Simulation summary

Sr2SbSnP (P21/m), (010) surface, 4.4 Å film by HSE06 → electron affinity χ 3.14 eV
(100) InAl$_2$NP$_2$ surface (I$\bar{4}$m2), 9.4 Å film by r²SCAN → electron affinity χ 4.10 eV